Calculated properties

Formula	Symmetry	Functional	Remark	Alloy formation enthalpy from the Imm2 parent compounds GaAl2B2N5 and GaAl2B2P5 [meV per atom]
Al2GaB2P3N2	Imm2, No. 44	LDA	doubtful: it includes the strain energy of another functional's geometry	406.3